Computed values

1. Pb$_{4}$S$_{3}$Te (space group Pm$\bar{3}$m, No. 221): SevenNet-l3i5 (machine-learned potential) (remark: doubtful: the cell and its end members may not have kept one structure) mixing enthalpy with respect to Fm$\bar{3}$m PbTe and Fm$\bar{3}$m PbS 60.13 meV per atom
2. Pb4Te3S (space group Pm-3m): PBE (remark: doubtful: it includes the strain energy of another functional's geometry) mixing enthalpy with respect to Fm$\bar{3}$m PbTe and Fm$\bar{3}$m PbS 56.55 meV per atom